Simulation summary

According to HSE06, a neutral P vacancy (site 1 of 6) in In4P3As (Pm) (32-atom cell) (remark: doubtful) has a calculated widest gap near the Fermi level of 0.279 eV.
At the TM level, GaTaOCl4 (C2, #5) (remark: doubtful: it includes the strain energy of another functional's geometry) shows a formation energy of -1.54 eV per atom.